compound & system & functional & remark & initial-state O 1s core-level shift (CLS) from the mean O binding energy in the defect-free film [eV] & O 1s binding energy shift in the initial-state approximation, relative to the same atom without the defect [eV] \\
\hline
a-InGaZnO$_4$ cooled at a rate of 270 × 10¹² K/s & O atom (of a hydroxyl; neighbours Ga at 1.93 Å (which has 4 O), In at 2.35 Å (6 O); H at 0.975 Å; 0.97 Å from the defect) at interstitial H (charge +1; as a hydroxyl; nearest metals Ga at 2.4 Å, In at 2.6 Å, In at 2.8 Å, Zn at 2.9 Å and Ga at 3.1 Å) & r2SCAN & not checked against measurements; a learned potential made the glass; without the cell's charged background, about 0.2 eV higher per unit of positive charge; with the core hole its sign may differ & 1.32 & 1.56 \\